Task: estimate the r2SCAN+rVV10 result for orthorhombic Cs2Mn3Se4 (space group Ibam).
Answer: mean phonon frequency (Cs) 59 cm-1, mean phonon frequency (Mn) 169 cm-1 and mean phonon frequency (Se) 132 cm-1

Task: estimate the r2SCAN+rVV10 result for rhombohedral Na4La3CeS8 (space group R-3m).
Answer: mean phonon frequency (Na) 142 cm-1, mean phonon frequency (La) 115 cm-1, mean phonon frequency (Ce) 114 cm-1 and mean phonon frequency (S) 204 cm-1